DFT results

| crystal | space group | functional | CIELAB lightness L* | a* (CIELAB colour) | CIELAB b* (+ yellow, − blue) | C* |
|---|---|---|---|---|---|---|
| Ba2MgPd3As4 | P-4m2 | r2SCAN | 59 | 14 | -3 | 15 |